According to unimolecular rate theory on r2SCAN-D4//PBE0-D3(BJ), gaseous SiHBr3 (10 Pa in 100 Pa of N2) (remark: the same calculation in ωB97M-V missed its lab check on main-group rates) has a log10 of the total one-step unimolecular decomposition rate in s⁻¹ (100 °C) of -18.7, a log10 of the total one-step unimolecular decomposition rate in s⁻¹ (200 °C) of -11.9, a log10 of the total one-step unimolecular decomposition rate in s⁻¹ (300 °C) of -7.5, a log10 of the total one-step unimolecular decomposition rate in s⁻¹ (400 °C) of -4.5 and a temperature at which the total one-step unimolecular decomposition rate reaches 0.01 s⁻¹ of 525 °C.
According to transition-state theory on rev-vdW-DF2//r2SCAN+rVV10, the reaction [C4H10N]* + Hf(NMe2)4 → NMe2* + [C4H10N]Hf(NMe2)3 (Hf(NMe2)4 = tetrakis(dimethylamido)hafnium) at a full inhibitor layer of butylamine (bound by BuNH2 → C4H10N* + ½ H2; 6.1 per nm²), less one molecule per cell, on bare Cu(111) surface (1.48 nm² cell, gas at 10 Pa) (remark: not checked against measurements; a higher saddle may lie on the way; an inhibitor lifts off the surface, over an unknown barrier; from a constrained structure, not a true saddle; includes a rearrangement of the surface; the top may be a constrained point on the way into the layer; with estimated vibrations) has a Arrhenius activation energy of the reaction from the adsorbed state (250 °C) of 1.81 eV, a log10 of the rate constant of the reaction from the adsorbed state in s⁻¹ (250 °C) of -7.5, a log10 of the reverse rate constant in s⁻¹ (250 °C) of 6.8 and a log10 of the reaction probability per collision (250 °C) of -22.6.
According to scalar-relativistic PBE0, an isolated neutral Be–Y atom pair (lowest electronic state found, head-on collision, by centre-of-mass energy) (remark: not checked against measurements) has a distance of closest approach (at 1 eV) of 1.932 Å, a distance of closest approach (at 3 eV) of 1.699 Å, a distance of closest approach (at 10 eV) of 1.333 Å, a distance of closest approach (at 30 eV) of 1.058 Å, a distance of closest approach (at 100 eV) of 0.780 Å and a distance of closest approach (at 300 eV) of 0.543 Å.
According to PBE0-D3(BJ)/SMD//B3LYP-D4 with no outer waters, the aqueous conversion of [WO(C4H4O6)(OH)2(H2O)] (distorted octahedral, singlet, ligand bound by 1 alcohol O and 1 carboxyl O, protonated at alcohol O and carboxyl O) to [WO(C4H4O6)(OH)2] (octahedral, singlet, ligand bound by 1 alcohol O and 2 carboxyl O, protonated at alcohol O and carboxyl O) (balanced by liquid water; ligand, in any protonation state: L-tartrate) (remark: not checked against measurements) has a standard Gibbs energy change at 25 °C of 1.5 kJ/mol.
According to HSE06 on r2SCAN geometries, Si₃Ge (P-4m2) doped with carbon to 7.5×10²⁰ cm⁻³ (2.08% of the silicon sites) (ordered alloy, periodic array of neutral dopants, site beside 4 Si, at the undoped r2SCAN lattice, site symmetry -42m, no spin-orbit coupling) (remark: not checked against measurements; another form is close in energy, and other methods may prefer it) has a band velocity relative to the undoped band's (corrected for the array's band folding, conduction band, at the level that one electron per dopant would reach) of 0.96, a spectral weight kept by the unfolded band (conduction band, at the level that one electron per dopant would reach) of 94 %, a share of the band on C (conduction band, at the level that one electron per dopant would reach) of 1.5 % and a share of the band on the replaced atom before doping (conduction band, at the level that one electron per dopant would reach) of 1.5 %.
According to PBE0-D3(BJ)//ωB97X-D3(BJ), the gas-phase dissociative ionization e⁻ + TaMe5 → TaMe4⁺ + CH3 + 2 e⁻ (remark: not checked against measurements) has a thermochemical threshold energy at 0 K of 7.91 eV.
At the RPBE + transition-state theory with r2SCAN vibrations level, V_Zr-V_Si divacancy in Si2 Zr1 (Cmcm) (remark: the same calculation in r2SCAN missed its lab check on diffusion in compounds; a lower path may exist) shows a log10 of the defect's own diffusion coefficient in cm²/s at 300 °C (along a) of -20.0.
According to r2SCAN + harmonic transition-state theory, interstitial N diffusion in Al1 Ti1 (P4/mmm) (in the fastest direction, within the (001) plane, under 1 bar of N2, as if the solution stayed dilute and no compound formed) (remark: not checked against measurements; run without spin, though r2SCAN would give the crystal moments; reaching this path from the most stable site may cost more; beyond the dilute limit, so only a formal value) has a log10 of the permeability in atoms/(m s) (100 °C) of 19.6, a log10 of the permeability in atoms/(m s) (400 °C) of 18.8 and a log10 of the permeability in atoms/(m s) (800 °C) of 18.5.
According to r²SCAN, phosphorus substituted for silicon at the (131) twin boundary in C54-structured TiSi₂ (substituting for Si 1.5 Å from the boundary plane, one solute atom per 0.73 nm², with a the shortest axis and c the longest) (remark: not checked against measurements) has a segregation energy from a substitutional site in bulk TiSi2 (negative if bound) of -0.09 eV.
According to r²SCAN, the Σ97 (5 5 12)[1-10] symmetric tilt grain boundary in bcc W has a shortest W-W distance of 2.50 Å.
According to r2SCAN+rVV10, polar Pca2₁ Hf₀.₅Zr₀.₅O₂ with cation-site fractions of 12.5% Sc and 12.5% Ta (stress-free, one quasi-random Hf12Zr12Sc4Ta4O64 cell) has a density of 8.116 g/cm³ and an effective polar phonon frequency of 309 cm-1.
According to DD-RSH-CAM, a Ta interstitial defect (Taᵢ) in sinoite (Si₂ON₂) has a distance from the Ta atom to its nearest neighbour, O (charge -2) of 1.88 Å, a distance from the Ta atom to its nearest neighbour, N (charge -3) of 2.24 Å and a distance from the Ta atom to its nearest neighbour, N (charge -5) of 2.20 Å.